Computed values

[optB88-vdW//rev-vdW-DF2] CoCp adsorbed on Si-terminated CoSi2(111) precovered with 16.1 Si per nm², 1.12 nm² cell (remark: the same calculation in rev-vdW-DF2 missed its lab check on clean surfaces): formation energy (against Co(s), CH4(g) and H2(g)) = 4.49 eV, change in adsorption energy from the clean surface (positive if weaker) = 0.33 eV
[DD-PBE0 + transition-state theory with r2SCAN prefactors] an O vacancy holding two H in amorphous In-Ga-Zn oxide (In:Ga:Zn = 3:2:1), mean over sites (remark: a learned potential made the glass; not checked against measurements; in r2SCAN it would probably ionise first at some sites; a larger cell would probably lower r2SCAN's barrier at some sites): log10 of the lowest-barrier hop's rate per second (charge 0, from two H on metals to H2, at 100 °C) = -5.1, log10 of the lowest-barrier hop's rate per second (charge 0, from two H on metals to H2, at 250 °C) = 0.1, log10 of the lowest-barrier hop's rate per second (charge 0, from two H on metals to H2, at 400 °C) = 2.9
[rev-vdW-DF2] reaction AlH(acac)* → AlH* + acac* on Al-terminated RuAl(100), acac: acetylacetonate (remark: this method missed its lab check; an earlier saddle may be higher; the saddle is mainly another motion than the bond's breaking): activation barrier from the adsorbed reactant = 1.62 eV
[HSE06 ΔSCF on r2SCAN+rVV10 geometries] amorphous InGaZnO₄ with a surface OH density of 6.9 nm⁻², F atom (bonded to Zn and Ga of the surface) of reacted NF3 (split into FNO (with O from the slab, with no bond to the surface), F (on Ga and Zn) and F (on Ga)), coverage 0.86 per nm² (remark: its lab check passed, but had no case like this; one small patch, and a learned potential made the glass; the surface is metastable, as it has a lower form; other products may be lower): core-level F 1s binding energy (from the vacuum level of the adsorbate-free surface, calibrated to one measured line) = 689.83 eV
[r2SCAN+rVV10] free-standing (101) slab of polar orthorhombic (Pca21) HfO₂ with 16 cation layers, polar axis c, bare, faces named by its polarization as cut (remark: this method missed its lab check; the film left that phase as it relaxed, and what it became depends on the search; the phase may yet survive in DFT; a lower form may have been missed): change from the bulk in the spacing between cation layers 1 and 2 (counted from the polarization's positive face) = -5.2 %, change from the bulk in the spacing between cation layers 2 and 3 (counted from the polarization's positive face) = 5.7 %, change from the bulk in the spacing between cation layers 3 and 4 (counted from the polarization's positive face) = 7.4 %, change from the bulk in the spacing between cation layers 4 and 5 (counted from the polarization's positive face) = 3.0 %, change from the bulk in the spacing between cation layers 5 and 6 (counted from the polarization's positive face) = 0.4 %, change from the bulk in the spacing between cation layers 6 and 7 (counted from the polarization's positive face) = 8.2 %
[RPBE on rescaled rev-vdW-DF2 geometries] Cl in place of one Si atom 3.3 Å below the Ni/Si-terminated NiSi(010) surface, axes b < a < c (remark: the same calculation in rev-vdW-DF2 missed its lab check on pure metals): substitution energy (Cl taken from gaseous HCl minus ½ H2, Si returned to solid Si) = 3.57 eV, segregation energy (from the like site 5.0 Å deep, negative if this site is favored) = 0.00 eV
[rev-vdW-DF2//r2SCAN+rVV10] OH-terminated amorphous SiO₂ (4.1 OH nm⁻²), full inhibitor layer of trimethoxy(propyl)silane (bound by Si(nPr)(OMe)3 + H* → SiC5H13O2* + CH4O), 1.45 nm² cell, 2.8 molecules per nm² (remark: r2SCAN+rVV10 missed its lab check on layers' densities and losses; one patch of a glass that a learned potential made; the slab has a lower form; this layer may not form): mean reaction energy per molecule = -0.58 eV, reaction energy of putting back the most weakly held molecule = -0.59 eV
[HSE06+rVV10 on r2SCAN+rVV10 geometries] single Hf atom on freestanding graphene with a H-terminated four-atom hole (one C and its three neighbours), one H on each of 6 rim atoms (remark: not checked against measurements; assumes that the spin changes freely; leaving the opening costs more): barrier to pass through the sheet from where it lands = 0.15 eV